Calculated properties

Q: What does r2SCAN+D3(BJ)+SOC give for a (11-20)-oriented surface of rhombohedral ordered InP0.75Sb0.25 (space group No. 160) (10.7 Å film)?
A: The theoretical band-gap energy is 1.01 eV.

Q: What does DFT (r2SCAN) give for a (101)-oriented surface of tetragonal ZrCo2Ni4 (space group No. 139) (3.7 Å film) (remark: doubtful: it includes the strain energy of another functional's geometry)?
A: The surface energy per unit area is 2.42 J m-2.